Computed values

SevenNet-0+D3(BJ) (machine-learned potential) run on Mo2SSeTe2 (P3m1, trigonal), +0.75% biaxial strain in the (0001) plane finished: volume = 21.7 Å³ per atom